First-principles data

PBE+D3 gives ordered CdSe0.5Te0.5 [P3m1, no. 156] ((0001)-plane biaxial strain: +2.25%) a lowest Γ-point phonon frequency excluding acoustic modes (imaginary reported as negative) of 26.22 cm⁻¹.